Calculated properties

Formula & Symmetry & Case & Method & Remark & Result \\
\hline
La$_{4}$N$_{3}$ & I4/mmm, no. 139 & - & r2SCAN & - & phonon-limited resistivity at 300 K 39.3 μΩ cm \\
CdAg$_{2}$SiSSe$_{3}$ & Cm, no. 8 & ε$_{biax}$ = +1% in the (001) plane & TASK & - & calculated band gap 1.66 eV \\
Ga$_{2}$MgSe$_{4}$ & I-42m, no. 121 & - & PBEsol & - & bulk modulus 39 GPa \\
FeRh$_{2}$Hf & P4/mmm, no. 123 & - & LDA & not the ground state; doubtful: it relaxed to a cell whose proportions differ from the given one's by over 8% & density of states within about 0.2 eV of the Fermi level 1.169 states/eV per atom; mean Fermi velocity 3.263 10⁵ m/s; spin polarisation near the Fermi level -26.90 %; largest spin moment on one atom 1.855 μB \\